crystal, case, theory, remark, log10 of the relative uptake rate on Cu(111) versus SiO2 at 150 °C, log10 of the relative uptake rate on Cu(111) versus SiO2 at 250 °C, log10 of the relative uptake rate on Cu(111) versus SiO2 at 350 °C
clean Cu(111) compared with amorphous SiO2 with an OH density of 4.1 nm⁻², "initial uptake of (cyclopentadienyl)tris(dimethylamido)hafnium after the inhibitor benzotriazole (100 Pa; a full layer wherever it stays), at 10 Pa precursor", transition-state theory on optB88-vdW//r²SCAN+rVV10 (no better than guessing on published processes), "r2SCAN+rVV10 missed its lab check on sticking probabilities; first steps on ideal surfaces, not a film's selectivity; one patch of a glass that a learned potential made; the slab has a lower form; this approach missed its lab check on selectivity; uptake on Cu(111) is rough; uptake on SiO2 is rough", -41.9, -35.5, -30.5